Simulation summary

formula; space group; case; theory; remark; result
surface reaction SiH₃Cl* → SiH₂Cl* + H* over PtSi(011), Si-terminated, axes b < a < c, with a preadsorbed Cl density of 6.3 per nm²; -; cell cross-section 1.58 nm^2; optB88-vdW//rev-vdW-DF2; "the same calculation in rev-vdW-DF2 missed its lab check on clean surfaces' barriers; the surface itself rearranges"; E_TS − E(separately adsorbed products) 0.76 eV
hydroxylated α-Al2O3(0001), with 5.1 terminal OH and 5.1 bridging OH per nm²; -; "surface Al atom (bonded to 3 O, and to F of the adsorbate; 1.7 Å below the adsorbate-free surface's top heavy atom) beside reacted HF (split into F (on Al) and H2O (with OH from the slab, with no bond to the surface)), coverage 0.73 per nm²"; r2SCAN ΔSCF on r2SCAN+rVV10 geometries; "its lab check passed, but had no case like this; its calibration, in a metal, may not carry over; other products may be lower"; Al 2p3/2 core ionization energy (relative to the vacuum level of the surface with no adsorbate, calibrated using one experimental peak) 79.97 eV
2H-MoS₂; P6₃/mmc; W atom occupying a Mo lattice site adjacent to a C atom occupying a S lattice site, 2H polytype, at the measured lattice, charge 0, Cs symmetry, local vibrational mode: the 3rd highest of 3; HSE06 hybrid DFT; -; vibrational frequency in the harmonic approximation 607 1/cm
In-Ga-O in the amorphous phase (In:Ga at. ratio 1:5); -; "O atom (bonded to 1 In and 2 Ga; 2.97 Å from the defect) at an O vacancy (charge +2; the missing O was bonded to 1 In and 2 Ga; nearest metals Ga at 2.2 Å, In at 2.3 Å, Ga at 2.7 Å, Ga at 2.9 Å and Ga at 3.3 Å)"; r2SCAN meta-GGA; "such values missed their lab check; a learned potential made the glass"; "¹⁷O NMR quadrupolar coupling parameter C_Q 3.68 MHz; EFG asymmetry parameter η 0.83"
wurtzite CdS; P6₃mc; Pd interstitial; r2SCAN+rVV10; "the spin is unsure; a lower state may be missing"; "no. of unpaired e⁻ (charge +2) 2; no. of unpaired e⁻ (charge +1) 1; no. of unpaired e⁻ (charge 0) 0.0; m_loc(Pd), q = +2, PAW-sphere projection 0.97 Bohr magnetons; m_loc(Pd), q = +1, PAW-sphere projection 0.45 Bohr magnetons"
O vacancy with added H near the interface of monoclinic HfO₂(001) on amorphous SiO₂; -; located in the monoclinic-phase HfO₂, 0.8 Å off interface #2; r2SCAN meta-GGA; "one site in one model; the defect moves or rebonds away from this site; not checked against measurements"; binding energy (positive if bound) relative to interstitial H 4.7 Å into the monoclinic HfO2 (Fermi level at mid-gap of monoclinic HfO2) 0.44 eV
dried amorphous SiO2, with strained, exposed Si and 1.4 free OH per nm²; -; "C atom (bonded to 3 H and C; 1.1 Å above the adsorbate-free surface's top heavy atom; one of 2 alike) of intact adsorbed SiH2(NEt2)2, coverage 0.69 per nm²"; PBEsol ΔSCF on r2SCAN+rVV10 geometries; "its lab check passed, but had no case like this; one small patch, and a learned potential made the glass; the surface is metastable, as it has a lower form; at best metastable, as a reacted form is lower"; C 1s core ionization energy (relative to the vacuum level of the surface with no adsorbate, calibrated using one experimental peak) 290.65 eV
fluorine-passivated wurtzite ZnO(101̄0) with 11.9 fluorine atoms per nm²; -; ligand transfer F* + BFCl2 → Cl* + BF2Cl, which hands Cl to a top Zn atom (originally bonded to 4 F and 1 O), 1.34 nm^2 surface supercell; HSE06-D3(BJ)//r2SCAN+rVV10; "not checked against measurements; the surface is metastable, as it has a lower form"; "adsorption energy before reaction (negative if bound) -1.09 eV; ΔE (separated reactants → separated products) -1.23 eV; energy of reaction from the isolated reactants to the adsorbed products, without desorption -2.14 eV; desorption energy of the product molecule 0.91 eV"